Q: What does HSE06 give for hexagonal La2O3 [P-3m1] (+2.4% shear strain between [0001] and [1-100])?
A: The mean NN distance is 2.424 Å, the shortest bond length from La to its first coordination sphere is 2.355 Å and the longest La bond length in the first coordination shell is 2.770 Å.

Task: estimate the HSEsol result for Rh1 Si2 [Fm-3m].
Answer: electronic density of states near the Fermi level (within about 0.2 eV) 0.281 states/eV per atom and average electron speed at the Fermi level 10.13 10⁵ m/s